DFT results

| compound | symmetry | case | theory | remark | result |
|---|---|---|---|---|---|
| HgPd5(001) slab | Cm | slab: large | RPBE | relaxed again to a volume 12% larger than its try's | energy of hydrogen adsorption with the revised Perdew–Burke–Ernzerhof (RPBE) functional -0.13 eV; energy of sulfur adsorption with the revised Perdew–Burke–Ernzerhof (RPBE) functional -0.30 eV; RPBE adsorption energy difference E_ads(H) − E_ads(S) 0.18 eV |
| Ta2WAu | P42/mmc | (211) surface | RPBE | - | energy of hydrogen adsorption with the revised Perdew–Burke–Ernzerhof (RPBE) functional -0.85 eV |
| OsRe17GeAs41(100) slab | Cm | - | RPBE | - | energy of hydrogen adsorption with the revised Perdew–Burke–Ernzerhof (RPBE) functional -0.30 eV |
| SnNi2Te2Se(001) slab | P21 | - | RPBE | - | energy of hydrogen adsorption with the revised Perdew–Burke–Ernzerhof (RPBE) functional 0.24 eV; CO adsorption energy using the revised PBE functional of Hammer, Hansen and Nørskov -0.56 eV; ΔE_H* − ΔE_CO* from RPBE 0.80 eV |